First-principles data

compound  symmetry  system  functional  remark  electron affinity χ [eV]
AsSe2  -  neutral Se-site vacancy (V_{Se}) (next to 1 As) in a sheet, 30-atom cell  HISS  doubtful  3.74
Rb2Co2NiS4  Fmmm  (110) surface, 4.9 Å film  r²SCAN  -  2.26